First-principles data

r²SCAN+rVV10 predicts that a reconstructed fluorinated rutile TiO2(110) surface bearing both bridging and terminal F, with 7.0 HF adsorbed per nm² (surface area of 1.15 nm² per cell) (remark: a rebuilt layer, which a real surface needn't reach; from a provisional projection; sensitive to the slab's thickness) has a mean H-O ICOHP for added H bonded to 1 O of -9.33 eV and an ICOBI bond index of the H–O bonds, averaged over added H with O coordination number 1 of 0.74. DFT (r2SCAN) gives an O atom (bonded to 4 In; 3.44 Å from the defect) at an O vacancy (charge 0; the missing O was bonded to 4 In; nearest metals In at 1.6 Å, In at 1.8 Å, In at 2.2 Å, In at 2.5 Å and In at 3.6 Å) in amorphous In2O3 (remark: such values missed their lab check; a learned potential made the glass) an oxygen-17 quadrupolar coupling C_Q of -1.96 MHz and an electric field gradient asymmetry parameter of 0.74.